DFT results

formula	space group	method	result
ZrS<sub>2</sub>	R-3m, no. 166	HSE06+D3(BJ)	calculated E<sub>g</sub> (direct) 2.476 eV
Pt<sub>3</sub>ZnO<sub>6</sub>	Cmmm, no. 65	HSEsol	calculated band gap 1.17 eV
TlCdRhCl<sub>6</sub>	P312, no. 149	PET-MAD-S 1.6 (machine-learned potential)	heat of formation -1.12 eV atom⁻¹
CdPbSe<sub>2</sub>	Pmc2<sub>1</sub>, no. 26	r2SCAN+SOC	heat of formation -0.57 eV atom⁻¹